{"compound": "YTa6Ru3", "space_group": "P4/mmm", "method": "r2SCAN meta-GGA", "density ρ [g/cm3]": 14.15, "energy relative to the most stable decomposition products [meV/atom]": 13, "cohesive energy (E_coh) [eV per atom]": 7.40, "N(E_F) [per eV per atom]": 0.42}
{"compound": "HF with O=C(O)CC(F)(F)F, 175 °C, 15000 Pa", "method": "B3LYP-D3(BJ) saddle energies with OrbMol vibrations in Eyring rates", "remark": "the pressure is the additive's, beside 1,000 Pa of HF", "additive's share of the nitride etching rate": 0.99, "log10 of the nitride etching rate in nm min⁻¹": -1.12, "log₁₀ S (selectivity for nitride)": 6.10}
{"compound": "monoclinic BiN₂O₈Tl(010) surface", "space_group": "P2/c, No. 13", "method": "r2SCAN+rVV10", "depth of the valence band maximum below the vacuum level in semilocal DFT [eV]": 8.55, "electron affinity (semilocal DFT) [eV]": 6.60}
{"compound": "tetragonal TiZn", "space_group": "P4/mmm, No. 123", "method": "r2SCAN meta-GGA", "density ρ [g/cm3]": 6.12, "energy relative to the most stable decomposition products [meV/atom]": -23, "cohesive energy (E_coh) [eV per atom]": 3.34, "N(E_F) [per eV per atom]": 0.50}